Calculated properties

With DFT-PBE, we obtain for the Sc₂InN₃(100) surface in C2/m, #12 (14.2 Å thick) an ionisation energy of 3.78 eV.
With HSE03, we obtain for a 2D form of ordered AlSe₀.₅S₀.₅ (remark: doubtful) an ionisation energy of 6.49 eV.
With DFT (r2SCAN), we obtain for the (110) surface of β-cristobalite SiO2 in I-42d (10.6 Å film) an ionisation energy of 8.45 eV. Measurements on SiO2 (amorphous) find an ionisation energy of 9.4 eV.
Calculations on the (010) surface of demicheleite-(I) (bismuth thioiodide) (4.2 Å thick) with DFT-PBE yield an ionisation energy of 6.11 eV. When BiSI (Pnma) is measured, the ionisation energy is 6.1 eV (approximate, BiOI contamination on sample surface).
Calculations on the ordered Sc₀.₅Ga₀.₅N(11-20) surface in P3m1, #156 (5.1 Å thick) with SCAN yield an ionisation energy of 4.60 eV.
Calculations on a sheet of Al6TeSe3S2 with DFT (LDA) (remark: doubtful) yield an ionisation energy of 6.11 eV.
Calculations on the SnSi₂Ge₃(11-20) surface in P3m1, #156 (H-terminated 4.1 Å slab) with DFT-PBEsol yield an ionisation energy of 4.96 eV.
With HSE06@PBE, we obtain for the HgZn₂S₂Se(100) surface in Imm2, #44 (3.9 Å thick) an ionisation energy of 6.50 eV.
With DFT (LDA), we obtain for a 2D form of Bi₂Sb₄Te₉ in Cm, #8 (1-layer slab) an ionisation energy of 5.12 eV.
Calculations on the (111) surface of K2S in Fm-3m (8.6 Å film) with DFT-PBE yield an ionisation energy of 3.20 eV.
With HSE06@PBE, we obtain for the BiAlO₃(100) surface in C2/m, #12 (11.8 Å thick) an ionisation energy of 6.90 eV.
Calculations on a 2D form of GeSb₂Se₂Te₂ in R3m, #160 (1-layer slab) with HSEsol (remark: doubtful) yield an ionisation energy of 4.89 eV.